B at the [001] Σ13 (510) symmetric tilt grain boundary in bcc Mo, on a Mo site at a distance of 1.3 Å from the grain boundary plane, 1 solute atom per 0.76 nm² of boundary; DFT (r2SCAN) (remark: this method missed its lab check); segregation energy from interstitial solution in bulk molybdenum (negative when the solute is bound) -2.11 eV